First-principles data

1. orthorhombic Mo2C(111)/monoclinic HfO2(111): r2SCAN+rVV10 shortest interfacial contact distance 2.09 Å, interfacial dipole energy 0.286 eV
2. monoclinic Ni3Sn4(001)/β-FeSi2(110): r2SCAN+rVV10 shortest interfacial contact distance 2.22 Å, interfacial dipole energy -0.356 eV
3. bcc W(110)/zinc-blende ZnTe(110): r2SCAN+rVV10 shortest interfacial contact distance 2.59 Å, interfacial dipole energy 1.28 eV
4. tetragonal HfSiS(001)/cubic BaO(100): r2SCAN+rVV10 shortest interfacial contact distance 3.31 Å, interfacial dipole energy 1.36 eV
5. tetragonal MoSi2(101)/tetragonal GeO2(110), lattice match 3: r2SCAN+rVV10 shortest interfacial contact distance 1.70 Å, interfacial dipole energy -0.837 eV
6. Fm-3m Al(100) on Pm-3m BaSnO3(100): r2SCAN+rVV10 shortest interfacial contact distance 1.89 Å, interfacial dipole energy 1.66 eV
7. fcc Ni(100)/tetragonal SnF4(001): r2SCAN+rVV10 shortest interfacial contact distance 2.03 Å, interfacial dipole energy -2.07 eV
8. body-centered tetragonal In(001)/cubic SiGe(110): r2SCAN+rVV10 shortest interfacial contact distance 2.63 Å, interfacial dipole energy -0.957 eV
9. δ-NbN(100)/cubic NaF(100): r2SCAN+rVV10 shortest interfacial contact distance 2.31 Å, interfacial dipole energy 2.60 eV
10. tetragonal CuAl2(110)/TiO2(100) [P4_2/mnm]: r2SCAN+rVV10 shortest interfacial contact distance 1.79 Å, interfacial dipole energy -0.962 eV
11. P4/mbm Hf3Si2(110) on Fm-3m CaO(100), fit 2: r2SCAN+rVV10 shortest interfacial contact distance 1.84 Å, interfacial dipole energy 3.42 eV
12. hcp Os(0001)/cubic BAs(110): r2SCAN+rVV10 shortest interfacial contact distance 2.22 Å, interfacial dipole energy 0.440 eV
13. monoclinic Nb2Se(100)/cubic CuI(110): r2SCAN+rVV10 shortest interfacial contact distance 2.60 Å, interfacial dipole energy -0.648 eV
14. cubic Fe(110)/orthorhombic LaInO3(001), lattice match 2: r2SCAN+rVV10 shortest interfacial contact distance 1.93 Å, interfacial dipole energy 1.96 eV
15. tetragonal SnO2(101)/SiO2(101) [P4_12_12], lattice match 3: r2SCAN+rVV10 shortest interfacial contact distance 1.65 Å
16. fcc Pt(111)/rhombohedral InF3(01-12), lattice match 2: r2SCAN+rVV10 shortest interfacial contact distance 2.05 Å, interfacial dipole energy -1.40 eV
17. Pmn21 WTe2(001) on P63mc AlN(0001)A: r2SCAN+rVV10 shortest interfacial contact distance 2.96 Å
18. hexagonal NbSe2(0001)/cubic Pd16S7(110): r2SCAN+rVV10 shortest interfacial contact distance 2.36 Å
19. I4/mmm In(101) on P63mc GaN(0001)A, fit 3: r2SCAN+rVV10 shortest interfacial contact distance 2.17 Å
20. Cmcm CrB(111) on F-43m BeS(100), fit 2: r2SCAN+rVV10 shortest interfacial contact distance 1.85 Å, interfacial dipole energy 0.532 eV
21. hexagonal WN(10-10)/rhombohedral Al2O3(11-23), lattice match 4: r2SCAN+rVV10 shortest interfacial contact distance 1.99 Å, interfacial dipole energy -0.589 eV
22. fcc Au(111)/monoclinic Mg3P2O8(011): r2SCAN+rVV10 shortest interfacial contact distance 2.29 Å, interfacial dipole energy -0.257 eV
23. cubic Fe(110)/cubic MgAl2O4(110): r2SCAN+rVV10 shortest interfacial contact distance 1.99 Å, interfacial dipole energy 1.28 eV
24. WC-type MoP(10-11)/rock-salt CdO(100), lattice match 2: r2SCAN+rVV10 shortest interfacial contact distance 2.14 Å, interfacial dipole energy 0.528 eV